Crystal; System; Theory; Remark; Recoil energy at the ejection threshold [eV]; Threshold recoil energy divided by the unrelaxed removal energy
bare GaN(10-10); recoil ejection of N from the surface, kick along the outward normal to the N atom, which has 3 N-Ga bonds to the surface and is outermost, 0.99 nm² cell at 0 K; r2SCAN molecular dynamics; "not checked against measurements; a weaker kick sends it skimming sideways, and might free it in the end"; 7.96; 1.16
Br-modified (100) Si (2×1 reconstruction, starting termination of one H per dimer atom, 6.8 Br-for-H substitutions per nm²); recoil ejection of SiBr from the surface, kick along the outward normal to the group SiBr as a whole, which has 3 Si-Si bonds to the surface and whose Si lies 2.10 Å below the highest atom, 1.18 nm² cell at 0 K; r2SCAN molecular dynamics; "this method missed its lab check on differences between elements' cohesive energies; a weaker kick already tears the group apart; the threshold for a recoil of one of its atoms alone could be quite different"; 16.0; 2.60
F/Al(110) at a coverage of 8.9 atoms/nm²; recoil ejection of F from the surface, kick along the outward normal to the F atom, which has 1 F-Al bond to the surface and is outermost, 0.90 nm² cell at 0 K; r2SCAN molecular dynamics; this method missed its lab check on differences between elements' cohesive energies; 8.36; 1.18
initially bare Cu(110), then modified (added Br: 8.4 per nm²); recoil ejection of Br from the surface, kick along the outward normal to the Br atom, which has 5 Br-Cu bonds to the surface and lies 0.16 Å below the highest atom, 0.72 nm² cell at 0 K; r2SCAN molecular dynamics; "this method missed its lab check on differences between elements' cohesive energies; the fragment may still share charge with the slab where its flight was stopped; may be off, as the trajectory didn't conserve energy well"; 3.14; 1.12
initially bare Mo(100), then modified (added S: 7.6 per nm²); recoil ejection of Mo from the surface, kick along the outward normal to the Mo atom, which has 9 Mo-Mo and 4 Mo-S bonds to the surface and lies 1.25 Å below the highest atom, 0.79 nm² cell at 0 K; r2SCAN molecular dynamics; "this method missed its lab check on differences between elements' cohesive energies; it probably has to squeeze past another atom"; 8.21; 1.21
reconstructed bare monoclinic HfO2(001) with O then replaced by 2 Cl at 5.7 per nm²; recoil ejection of HfCl4 from the surface, kick along the outward normal to the group HfCl4 as a whole with ligands that it shared with its neighbours, which has 1 Hf-O and 2 Cl-Hf bonds to the surface and whose Hf lies 1.98 Å below the highest atom, 1.06 nm² cell at 0 K; r2SCAN molecular dynamics; "not checked against measurements; may be off, as the trajectory didn't conserve energy well; the threshold for a recoil of one of its atoms alone could be quite different"; 3.70; 0.89
surface formed when 12.5 Cl atoms per nm² are added to clean Ge(100) with p(2×2) dimer buckling; recoil ejection of Cl from the surface, kick along the outward normal to the Cl atom, which has 1 Cl-Ge bond to the surface and is outermost, 1.28 nm² cell at 0 K; r2SCAN molecular dynamics; this method missed its lab check on differences between elements' cohesive energies; 4.55; 1.28
OH-terminated a-InGaZnO4, reconstructed, with 6.9 Cl/nm² substituted for OH; recoil ejection of ZnCl from the surface, kick along the outward normal to the group ZnCl as a whole with ligands that it shared with its neighbours, which has 3 Zn-O, 1 Zn-Cl and 2 Cl-Zn bonds to the surface and whose Zn lies 1.70 Å below the highest atom, 1.16 nm² cell at 0 K; r2SCAN molecular dynamics; "not checked against measurements; it probably has to squeeze past another atom; a weaker kick sends it skimming sideways, and might free it in the end; a learned potential made the glass; the threshold for a recoil of one of its atoms alone could be quite different"; 12.7; 1.46
Si0.5Ge0.5(100)-(2×1), with one Cl on each dimer atom; recoil ejection of SiCl from the surface, kick 25° from the outward normal at a random open azimuth to the group SiCl as a whole, which has 3 Si-Ge bonds to the surface and whose Si lies 2.03 Å below the highest atom, 1.22 nm² cell at 0 K; r2SCAN molecular dynamics; "not checked against measurements; may be off, as the trajectory didn't conserve energy well; the threshold for a recoil of one of its atoms alone could be quite different"; 7.65; 1.36
initially bare cubic TaN(100), then modified (added F: 10.4 per nm²); recoil ejection of F from the surface, kick along the outward normal to the F atom, which has 1 F-Ta bond to the surface and is outermost, 0.77 nm² cell at 0 K; r2SCAN molecular dynamics; "not checked against measurements; r2SCAN probably overstates the slab's magnetism"; 5.96; 1.01
initially bare Ru(0001), then modified (added Cl: 7.9 per nm²); recoil ejection of RuCl from the surface, kick along the outward normal to the group fragment of 1 Ru and 1 Cl as a whole with ligands that it shared with its neighbours, which has 9 Ru-Ru, 2 Ru-Cl and 2 Cl-Ru bonds to the surface and whose Ru lies 2.09 Å below the highest atom, 0.76 nm² cell at 0 K; r2SCAN molecular dynamics; "this method missed its lab check on differences between elements' cohesive energies; it probably has to squeeze past another atom; the threshold for a recoil of one of its atoms alone could be quite different"; 9.68; 1.21
α-cristobalite SiO2(101) with 4.9 single silanols per nm², then modified (OH replaced by Cl: 1.2 per nm²); recoil ejection of Si from the surface, kick along the outward normal to the Si atom, which has 4 Si-O bonds to the surface and lies 2.77 Å below the highest atom, 1.63 nm² cell at 0 K; r2SCAN molecular dynamics; "not checked against measurements; it probably has to squeeze past another atom"; 29.7; 1.38